Calculated properties

With transition-state theory on HSE06-D3(BJ)//r2SCAN+rVV10, we obtain for tetrakis(dimethylamido)zirconium adsorbed on a full inhibitor layer of bis(dimethylamino)dimethylsilane (bound by SiMe2(NMe2)2 + H* → SiC4H12N* + C2H7N; 2.1 per nm²), less one molecule per cell, on amorphous SiO2 with 4.1 OH per 100 Å² of surface (1.45 nm² of surface per supercell) (remark: not checked against measurements; one patch of a glass that a learned potential made; the reference layer relaxed to a lower form; the slab has a lower form; with estimated vibrations) an Arrhenius parameter Ea of molecular desorption at 250 °C of 0.81 eV, a log10 of the molecular desorption rate constant in s⁻¹ at 150 °C of 9.3, a log10 of the molecular desorption rate constant in s⁻¹ at 250 °C of 11.2 and a log10 of the molecular desorption rate constant in s⁻¹ at 350 °C of 12.4.
With rev-vdW-DF2, we obtain for the band of the antisymmetric Zn-F stretch of F bonded to two Zn (mixed with the skeletal bend at Zn bonded to two F and two O; skeletal bend at Zn bonded to four F and O; the higher in wavenumber of 2 such; 8 modes per cell) on fluorinated wurtzite ZnO(10-10), with 11.9 F per nm² (1.3 nm² cell) an average length of the stretching bonds of 1.946 angstrom.
Calculations on a pair made of an oxygen interstitial and hydrogen at an interstitial site in monoclinic ZrO2 (P21/c, No. 14) (charge 0, spin 1/2, about C1 symmetry, nucleus: Zr with 7 O at 2.04 to 2.30 Å, 2.22 Å from the atom with the most spin) with PBEsol on HSE06 geometries (remark: this charge is never the stable one; the isotropic part is numerically unsure by about 3 MHz; the isotropic part lacks core polarization) yield a ⁹¹Zr isotropic hyperfine coupling constant of 6.55 MHz.
With r2SCAN on r2SCAN+rVV10 geometries, we obtain for an F atom (bonded to W, and to Al of the surface; F-W 2.18 Å, F-surface Al 1.80 Å; one of 2 alike) of intact adsorbed WF6 on bare, unpassivated (110) NiAl (areal coverage of 1.08 per square nanometer) (remark: partly dissociated, with a bond stretched by over 18%; may be in another magnetic state; at best metastable, as a reacted form is lower) a ground-state q_Bader(F) of -0.82 e, an atoms-in-molecules (AIM) charge on F with the core vacancy present and its charge counted of -0.09 e and a Bader electron gain ΔN of the adsorbate in response to core ionization (overestimates the transferred charge) of 0.52.
Calculations on the aqueous cleavage of the Si-O bond of Si(OSi(OH)3)(OH)2-OSi(OH)3 (a cluster model of SiO2) by HF (3 additional explicit water molecules, 1 M etchant, associative mechanism) with ωB97M-V/C-PCM//B3LYP-D4 (remark: this method missed its lab check) yield an activation free energy at 25 °C (largest rise from the reactants or any earlier minimum) of 57.5 kJ/mol and a log₁₀(k_TST/s⁻¹) per bond (25 °C, [etchant] = 1 M) of 2.7.
Calculations on F_i at the 90° Shockley partial in Si (Fd-3m, No. 227) (Burgers vector 1/6⟨112⟩, line along ⟨110⟩, glide plane (111), core structure: glide set, with the double-period reconstruction, one defect per 15.4 Å of line) with HSE06 on r2SCAN geometries (remark: not checked against measurements) yield a thermodynamically stable defect charge state at the core, midgap Fermi level of 1 e, a ground-state charge of the defect in bulk material away from the dislocation, EF at the middle of the band gap of 1 e, an ε(+1/-1) − E_VBM,bulk at the core of 0.73 eV and a bulk defect level (+1/-1) above Ev of 0.83 eV.
Calculations on AuCu3-type Sn3Y (r2SCAN-optimized geometry) with r2SCAN + spin-orbit coupling + Boltzmann transport with a constant relaxation time (remark: the same calculation in r2SCAN missed its lab check on Hall coefficients for a constant mean free path; the mean Hall coefficient's sign depends on the scattering that is assumed) yield a 295 K ordinary Hall coeff. (low field, − for electrons, + for holes) of 0.527 ×10⁻¹⁰ m³/C.
With CCSD(T)//ωB97X-D3(BJ), we obtain for the electron-attachment-induced cleavage of vapor-phase RuBr2(CO)2 into neutral RuBr(CO)2 and the atomic bromine anion (remark: not checked against measurements) an Eth (thermochemical, 0 K) of -0.81 eV.
With ωB97X-D3(BJ), we obtain for gaseous TiOCl2⁺ (doublet, cation of: dichlorooxotitanium) a zero-point energy of 0.157 eV.
With PBEsol ΔSCF on r2SCAN+rVV10 geometries, we obtain for a W atom (in C5O5W; bonded to 5 C, and to 2 Mo of the surface) of the adsorbed product of the step W(CO)6 → W(CO)5* + CO* on bare Mo(110) (coverage 0.89 per nm²) (remark: its lab check passed, but had no case like this; its calibration, in a metal, may not carry over; the product may have lower forms; less sure for a transition metal in a compound) a W 4f7/2 binding energy (referenced to the Fermi level, calibrated to one measured line) of 31.18 eV.
With PBEsol + Boltzmann transport with a constant mean free path, we obtain for lutetium rhodium germanide (LuRhGe) (Pnma, No. 62) (structure optimized with r2SCAN, axes chosen so that c > a > b) (remark: not checked against measurements) a transverse ordinary magnetoresistance Δρ/ρ0 (three-axis mean, B × mean free path = 100 T·nm) of 0.77 %, a transverse ordinary magnetoresistance Δρ/ρ0 (three-axis mean, B × mean free path = 1000 T·nm) of 24 %, an orbital contribution to the longitudinal magnetoresistance at Bλ = 100 T nm, averaged over x, y and z of 0.41 % and an orbital contribution to the longitudinal magnetoresistance at Bλ = 1000 T nm, averaged over x, y and z of 12 %.
With harmonic transition-state theory on RPBE//rev-vdW-DF2, we obtain for the elementary step CH3NH* + * → CH2NH* + H* on Ru(10-11) a log10 of the forward rate constant in s⁻¹ at 200 °C of 6.6, a log10 of the forward rate constant in s⁻¹ at 300 °C of 7.7, a log10 of the forward rate constant in s⁻¹ at 400 °C of 8.4 and a lg(k_rev/s⁻¹) at 300 °C, site-normalised, unit coverages of 4.7.
With r2SCAN+rVV10, we obtain for the etch step (*Cl)(*O)2ZnCl → the surface without it + ZnCl2(g) (ZnCl2 leaving; once the site has reacted with 2 HCl) on bare a-InGaZnO4 slab (periodic surface cell, 1.16 nm² in area) (remark: one patch of a glass that a learned potential made; the saddle covers only part of the step) a q_Bader(Cl, reacting atom) at the TS of -0.66 e.
With harmonic transition-state theory on RPBE//rev-vdW-DF2, we obtain for the reaction Ir(cod)(Cp)* + O* → Ir(cyclo[CCHCHCHCH])(cod)* + OH* on Ir(111) (cod: 1,5-cyclooctadiene) (remark: a lower path, on which other bonds change too, may exist; only an estimate, as no saddle converged) a log10 of the forward rate constant in site⁻¹ s⁻¹ at 200 °C and unit coverages of 7.1, a log10 of the forward rate constant in site⁻¹ s⁻¹ at 300 °C and unit coverages of 8.2, a log10 of the forward rate constant in site⁻¹ s⁻¹ at 400 °C and unit coverages of 8.9 and a lg(k_rev/s⁻¹) at 300 °C, site-normalised, unit coverages of -5.0.
Calculations on the reaction O-H* + MoO2Cl2 → O-MoO2Cl* + HCl at a full inhibitor layer of hexafluoroacetylacetone (enol) (bound by Hhfac + OH* → C5HO2F6* + H2O; 2.7 per nm²), less one molecule per cell, on amorphous Al2O3 with 7.2 OH per 100 Å² of surface (A = 1.11 nm², P = 10 Pa) with transition-state theory on ωB97M-V//r2SCAN+rVV10 (remark: not checked against measurements; one patch of a glass that a learned potential made; the slab has a lower form; with estimated vibrations) yield a log10 of the site-normalized net reaction rate in s⁻¹ at 250 °C, with competing channels neglected of -2.4, a log10 of the site-normalized net reaction rate in s⁻¹ at 400 °C, with competing channels neglected of -2.5 and a log10 of the site-normalized net reaction rate in s⁻¹ at 550 °C, with competing channels neglected of -2.5.
Calculations on hydroxylated monoclinic HfO2(-111), with 2.3 terminal OH and 2.3 bridging OH per nm², after replacing 3.1 OH per nm² by Cl (periodic surface cell, 1.31 nm² in area) with r2SCAN+rVV10 (remark: from a provisional projection) yield a mean ICOHP of the intact Hf–O back bonds before modification, for surface Hf bonded to 1 Cl of the added atoms of -4.31 eV and a mean ICOHP per intact Hf–O back bond in the modified surface, surface Hf carrying 1 added Cl of -4.42 eV.